Computed values

crystal & case & functional & remark & principal ²⁷Al hyperfine coupling of smallest magnitude [MHz] & principal ²⁷Al hyperfine coupling of second-largest magnitude [MHz] & largest-magnitude principal value of the ²⁷Al hyperfine tensor [MHz] \\
\hline
aluminium nitride (AlN) & pair made of a N-site vacancy and a Sc-on-Al substitution (VN–ScAl), charge +2, spin 1/2, about Cs symmetry, nucleus: Al with 3 N at 1.82 to 1.84 Å, 3.43 Å from the atom with the most spin & hybrid DFT (HSE06) & the isotropic part lacks core polarization & -4.45 & -10.0 & -10.0 \\
alpha-aluminum(III) oxide & pair made of a F-on-O substitution and a C-on-O substitution (FO–CO), charge +1, spin 1, about C1 symmetry, nucleus: Al with 5 O at 1.85 to 1.99 Å and 1 C at 1.97 Å, 1.97 Å from the atom with the most spin & hybrid DFT (HSE06) & the ground state is unsure; the isotropic part lacks core polarization & 7.55 & 8.20 & 20.7 \\